1. PtMn3 (space group P-4m2), +0.8% axial strain in the [100] direction: PBEsol+DMFT highest long-lived on-site d-electron moment in the paramagnetic (PM) phase 2.969 Bohr magnetons, largest instantaneous d-electron local moment 3.296 Bohr magnetons